Simulation summary

a mean-field microkinetic model on rev-vdW-DF2 (worse than guessing on published processes) gives the thermal ALD process for NbSi2 with NbI5 as the first precursor and Si3H8 as the second reactant on Si-terminated NbSi2(10-12) (doses: 10 Pa for 2 s then 100 Pa for 10 s, with 5 s purges) (remark: this model missed its lab check; saturation is unsure, as dense layers rebuild the surface; by-products leave only because the model's crowding weakens their binding; self-limited growth; the outcome rests on a by-product's vapour pressure, which is very unsure) a net GPC (Nb, 100 °C) of 0.49 atoms/nm² and a net GPC (Si, 100 °C) of 0.98 atoms/nm².